When SiO2 (phase not stated) is measured, the formation enthalpy is -911 kJ/mol (298 K, crystalline). At the PBE0 level, pyrite-type SiO<sub>2</sub> (Pa-3) shows a ΔE<sub>f</sub> of -2.4 eV/atom.

At the r2SCAN level, Fe7Al (I4/mmm) shows a ΔE<sub>f</sub> of -0.1 eV/atom.

At the r2SCAN level, hexagonal W<sub>6</sub>Re<sub>2</sub>PtC<sub>7</sub> (P-6m2) shows a ΔE<sub>f</sub> of -0.1 eV/atom.

At the r2SCAN level, LaIrO (Cmcm) shows a ΔE<sub>f</sub> of -1.9 eV/atom.

According to r2SCAN, hexagonal LuAlO<sub>3</sub> (P6<sub>3</sub>cm) has a ΔE<sub>f</sub> of -3.5 eV/atom.

According to HSE06, La3YO3(O2)3 (P-1) has a ΔE<sub>f</sub> of -2.7 eV/atom.

According to r2SCAN, monoclinic Ag<sub>11</sub>V<sub>12</sub>IF<sub>72</sub> (P2/m) has a ΔE<sub>f</sub> of -2.5 eV/atom.

According to HSEsol, RbPb26Se26F (R3m) has a ΔE<sub>f</sub> of -0.7 eV/atom.

At the r2SCAN level, Ni8PdPt3Ir4O32 (P2) shows a ΔE<sub>f</sub> of -0.8 eV/atom.

According to HSE06+D3, trigonal W<sub>4</sub>Mo<sub>5</sub>Se<sub>6</sub>S<sub>36</sub> (P3) has a ΔE<sub>f</sub> of -0.4 eV/atom.

At the r2SCAN level, hexagonal RbHf<sub>7</sub>N<sub>8</sub> (P-6m2) shows a ΔE<sub>f</sub> of -1.8 eV/atom.

At the HSE06 level, hexagonal CsYO<sub>2</sub> (P6<sub>3</sub>/mmc) shows a ΔE<sub>f</sub> of -2.7 eV/atom.

At the r²SCAN+rVV10 level, Ac2AgS (Cmcm) shows a ΔE<sub>f</sub> of -1.3 eV/atom.

At the r²SCAN+rVV10 level, hexagonal Cd(SH)Br (P6<sub>3</sub>mc) shows a ΔE<sub>f</sub> of -0.6 eV/atom.

According to r2SCAN, orthorhombic V<sub>2</sub>Te (Pmmn) has a ΔE<sub>f</sub> of -0.1 eV/atom.

According to r2SCAN, quartz-type BPO<sub>4</sub> (P3<sub>1</sub>21) has a ΔE<sub>f</sub> of -2.5 eV/atom.

According to r2SCAN, hexagonal Rb<sub>2</sub>BeSiO<sub>4</sub> (P6<sub>3</sub>mc) has a ΔE<sub>f</sub> of -2.6 eV/atom.

According to r2SCAN, monoclinic Sc<sub>5</sub>AlN<sub>6</sub> (C2/m) has a ΔE<sub>f</sub> of -2.0 eV/atom.

At the r²SCAN+rVV10 level, KBeAlTe3 (C2/c) shows a ΔE<sub>f</sub> of -0.8 eV/atom.

At the r2SCAN level, tetragonal ZrTa<sub>2</sub>SnN (P4/nmm) shows a ΔE<sub>f</sub> of -0.7 eV/atom.

According to r²SCAN+rVV10, Nb3Mo11P7S14 (P321) has a ΔE<sub>f</sub> of -0.9 eV/atom.

At the r2SCAN level, triclinic Zn<sub>3</sub>V<sub>2</sub>O<sub>8</sub> (P-1) shows a ΔE<sub>f</sub> of -2.1 eV/atom.

At the r²SCAN+rVV10 level, Sr12Ca4BiAs3Te10 (R-3m) shows a ΔE<sub>f</sub> of -1.8 eV/atom.

At the r2SCAN level, Zn2VO4 (Imma) shows a ΔE<sub>f</sub> of -2.0 eV/atom.

According to r2SCAN, tetragonal HfTa<sub>2</sub>MoRe<sub>4</sub> (I4/mmm) has a ΔE<sub>f</sub> of -0.4 eV/atom.

According to HSE06, K4Bi3SbO12 (R3) has a ΔE<sub>f</sub> of -1.2 eV/atom.

At the r2SCAN level, orthorhombic BaSrCa<sub>4</sub>Ru<sub>8</sub>Si<sub>8</sub> (Amm2) shows a ΔE<sub>f</sub> of -0.7 eV/atom.

At the LDA level, trigonal Ag<sub>2</sub>Ta<sub>6</sub>N<sub>5</sub> (P-3m1) shows a ΔE<sub>f</sub> of -1.1 eV/atom.

According to r2SCAN, rhombohedral Ir<sub>5</sub>Be<sub>3</sub>Si<sub>2</sub> (R-3m) has a ΔE<sub>f</sub> of -0.8 eV/atom.

At the r2SCAN level, trigonal Ta<sub>6</sub>CN<sub>2</sub> (P-31m) shows a ΔE<sub>f</sub> of -0.9 eV/atom.

According to HSE06+D3, monoclinic NaMo<sub>2</sub>O<sub>4</sub>F<sub>5</sub> (C2) has a ΔE<sub>f</sub> of -2.2 eV/atom.

At the r2SCAN level, tetragonal CuGaSi<sub>2</sub>P<sub>4</sub> (I-4) shows a ΔE<sub>f</sub> of -0.4 eV/atom.